Simulation summary

monoclinic Ti$_{3}$Ni$_{7}$ (C2/m) by r²SCAN -> bulk modulus 201 GPa
triclinic Sc$_{23}$MoSe$_{24}$S$_{24}$ (P1) by r²SCAN -> bulk modulus 55 GPa
triclinic La$_{16}$Ni$_{7}$TiIr$_{8}$O$_{48}$ (P$\bar{1}$) by r2SCAN+U -> bulk modulus 173 GPa
triclinic PdIr$_{7}$N$_{16}$ (P1) by r²SCAN -> bulk modulus 343 GPa
orthorhombic Na$_{2}$GdCl$_{5}$ (Pnma) by r²SCAN -> bulk modulus 25 GPa
BaPb(BO3)2 (R-3) by r2SCAN+rVV10 -> bulk modulus 100 GPa
orthorhombic BaMg$_{2}$Au$_{3}$ (Cmcm) by r²SCAN -> bulk modulus 52 GPa
triclinic WTe$_{3}$O$_{12}$ (P$\bar{1}$) by r2SCAN+rVV10 -> bulk modulus 105 GPa
Pd6CuTe (Fm-3m) by r²SCAN -> bulk modulus 161 GPa
orthorhombic ordered GeSe$_{0.5}$S$_{0.5}$ (Pmc2$_{1}$) by r2SCAN+D4 -> bulk modulus 27 GPa
tetragonal Gd$_{2}$PdSb$_{4}$ (P$\bar{4}$m2) by r²SCAN -> bulk modulus 70 GPa
TlAgSe (Pnma) by r2SCAN+rVV10 -> bulk modulus 52 GPa